1. diamond (C), defect pair of a carbon self-interstitial and substitutional aluminum, charge -2, spin 1/2, about Cs symmetry, nucleus: C with 3 C at 1.32 to 1.40 Å, part of the defect and with the most spin: PBEsol on HSE06 geometries ¹³C Fermi contact term a 48.3 MHz, dipolar part of the ¹³C hyperfine interaction, (A∥ − A_iso)/2 70.8 MHz, spin-up minus spin-down electron count in the atom's Voronoi cell 0.593 electrons
2. 4H-SiC (P63mc), Sc on Si's site next to interstitial C, 4H polytype, charge 0, spin 1/2, on the quasi-cubic site of Si, about Cs symmetry, nucleus: C with 1 C at 1.29 Å, 1 Si at 1.75 Å and 1 Sc at 2.18 Å, part of the defect, 1.29 Å from the atom with the most spin: PBEsol on HSE06 geometries ¹³C Fermi contact term a 23.1 MHz, dipolar part of the ¹³C hyperfine interaction, (A∥ − A_iso)/2 20.2 MHz, spin-up minus spin-down electron count in the atom's Voronoi cell 0.217 electrons